| formula | system | theory | remark | result |
|---|---|---|---|---|
| near-interfacial V_Si center in a SiO2-on-Si(110) stack | 8.6 Å into the Si from interface 1, at a site bonded to 4 Si | r2SCAN | one site in one model; one charge is only metastable; the same calculation in HSE06 missed its lab check | E_t − E_v (+2/+1), Si -0.28 eV; E_t − E_v (+1/0), Si -0.01 eV |
| a Si dangling bond (backed by two Si and one O) near the interface of HfO2/SiO2 on Si(001) (model 2) | 0.6 Å into the Si from interface 1, the upper (001) face of Si against SiO2 | HISS | one site in one model; the same calculation in HSE06 failed its lab check | E_t − E_v (+1/0), Si 0.36 eV |